Calculated properties

compound & space group & system & method & remark & top optical phonon [cm⁻¹] \\
\hline
PdCd & #62 & - & PET-MAD-S 1.6 (machine-learned potential) & without LO-TO splitting & 184 \\
Pt3Cu2 & R-3m & at 8 GPa & PBEsol & without LO-TO splitting & 266 \\